DFT results

With HSE06 hybrid DFT, we obtain for AlGaAsSb (Cc) a highest zone-centre vibration of the computed cell of 349.2 cm⁻¹ and an energy of mixing from Al2AsSb and Ga2AsSb in the I-42d structure of 3.184 meV/atom.